Computed values

DFT (r2SCAN) predicts that an O atom (bonded to 1 In, 2 Ga and 1 Zn at 1.88 to 2.27 Å) in InGaZnO4 (amorphous, low density, 4.75 g/cm³) (pristine, quenched model 5) (remark: such values missed their lab check; a learned potential made the glass) has an oxygen-17 quadrupolar coupling C_Q of -3.11 MHz and a quadrupolar asymmetry of 0.47.
LAK on r²SCAN geometries gives an O atom (bonded to 2 In and 1 Ga; 3.92 Å from the defect) at an O vacancy (charge +2; the missing O was bonded to 3 In; nearest metals In at 2.3 Å, In at 2.4 Å, In at 2.5 Å, In at 2.8 Å and Ga at 3.7 Å) in non-crystalline In-Ga oxide of metal composition In:Ga = 3:1 (remark: such values missed their lab check; a learned potential made the glass) an oxygen-17 quadrupolar coupling C_Q of -3.82 MHz.